Crystal, Theory, Zero-point energy change on adsorption [eV], Net Bader charge on the adsorbate [e], Work function change on adsorption (one adsorbate per 1.11 nm²) [eV], Highest harmonic wavenumber of the adsorbate [cm-1]
CH3C(CH2)CH3(ads) on Mo(321), rev-vdW-DF2, -0.03, -0.57, -0.30, 2992